DFT results

crystal	symmetry	case	functional	remark	energy of formation [eV]
IrMoNbZr	F-43m	neutral Zr-on-Ir antisite, 32-atom cell, from the pure elements	PET-MAD-S 1.6 (machine-learned potential)	-	2.26
AgAu$_{4}$La$_{2}$Ge$_{3}$	P-4m2	neutral Ge-on-Au antisite (site 2 of 3), 30-atom cell, from the pure elements	DFT (PBEsol)	-	0.59
Fe$_{8}$Ta$_{3}$Mg	Cm	neutral O at an interstitial site, 36-atom cell, from the pure elements	r2SCAN+rVV10	doubtful: it includes the strain energy of another functional's geometry	-1.55
Ni$_{2}$NbTe$_{2}$Se	P-1	neutral Ni-on-Se antisite, 36-atom cell, from the pure elements	r2SCAN+rVV10	-	3.34
GeTiTe$_{3}$	-	neutral Ti vacancy defect in a sheet, 30-atom cell, from the pure elements	SevenNet-l3i5 (machine-learned potential)	-	2.34
TiSi2C3	P3m1	neutral H interstitial, 54-atom cell, from the pure elements	DFT (PBEsol)	-	0.52
BiAg$_{5}$Te$_{6}$	C2/m	neutral Te-on-Ag antisite (site 1 of 3), 36-atom cell, from the pure elements	rMS-RPBEl	doubtful: it includes the strain energy of another functional's geometry	0.03
K$_{2}$GeCl$_{6}$	I4/m	neutral K vacancy defect, 36-atom cell, from the pure elements	PET-OMat-S (machine-learned potential)	-	4.60
CuNa$_{2}$As	Cmcm	neutral Cu vacancy defect, 32-atom cell, from the pure elements	PET-OMat-S (machine-learned potential)	-	0.83
AlGa$_{3}$Pt$_{2}$Sc$_{2}$	Cm	neutral Sc vacancy defect (next to 3 Al, 7 Ga and 3 Pt), 32-atom cell, from the pure elements	r2SCAN meta-GGA	-	3.37
ZnCdMg$_{2}$O$_{4}$	Cm	neutral O vacancy defect (next to 2 Cd, 1 Mg and 1 Zn), 32-atom cell, from the pure elements	SevenNet-l3i5 (machine-learned potential)	-	3.10
AlIn$_{6}$P$_{2}$As$_{5}$	Cm	neutral In vacancy defect (site 4 of 6), 42-atom cell, from the pure elements	DFT (PBEsol)	-	3.80
TlHgRbCl$_{6}$	P312	neutral interstitial Tl, 27-atom cell, from the pure elements	r2SCAN meta-GGA	-	-0.40
CoNb$_{4}$As	P4/mcc	neutral As-on-Nb antisite, 24-atom cell, from the pure elements	r2SCAN meta-GGA	-	0.41
AlFe$_{4}$Si$_{3}$	P4/mmm	neutral Fe vacancy defect, 32-atom cell, from the pure elements	DFT (PBEsol)	-	1.74
InWTi$_{2}$	P4/mmm	neutral W vacancy defect, 32-atom cell, from the pure elements	PET-OMat-S (machine-learned potential)	-	1.96
Na$_{2}$KP	Pmmn	neutral F at an interstitial site, 32-atom cell, from the pure elements	DFT (PBEsol)	doubtful	-4.08
Heusler AlFe$_{2}$Ti	-	neutral Al vacancy defect, 32-atom cell, from the pure elements	DFT (PBEsol)	-	4.82
CdZn5S3Se3	Cm	neutral Se vacancy (site 2 of 3), 36-atom cell, from the pure elements	r2SCAN meta-GGA	-	4.07
LaY3Pd12	P4/mmm	neutral Pd vacancy (site 3 of 5), 32-atom cell, from the pure elements	r2SCAN meta-GGA	-	1.74
ordered In$_{0.25}$Ga$_{0.75}$Se	-	neutral Se vacancy defect (site 2 of 4) in a sheet, 32-atom cell, from the pure elements	r2SCAN+rVV10	doubtful: it includes the strain energy of another functional's geometry	3.29
Sn$_{3}$Mg$_{4}$	Immm	neutral interstitial Sn, 35-atom cell, Mg-rich	DFT (PBEsol)	-	1.81
AlNiPdHf	P-6m2	neutral Ni-on-Pd antisite, 32-atom cell, from the pure elements	optB88-vdW	doubtful: it includes the strain energy of another functional's geometry	0.24
InAsS$_{3}$	-	neutral S vacancy defect (next to 1 As and 2 In) in a sheet, 20-atom cell, from the pure elements	DFT (PBEsol)	-	1.66